Computed values

fully strained Al0.25Ga0.75N epilayer on GaN(0001), Ga atom (bonded to 4 N at 1.89 to 2.34 Å and 1 H at 1.94 Å; bonded to the added H; 3.4 Å into the Al0.25Ga0.75N from the interface at the Ga face (0001) of GaN) at interstitial H (charge +1; 5.4 Å into the Al0.25Ga0.75N from the interface at the Ga face (0001) of GaN) in a stack | HSE (remark: one small model of the interface; the alloy is an ordered stand-in) | intrinsic-atomic-orbital (IAO) charge of Ga (ground state) 0.85 e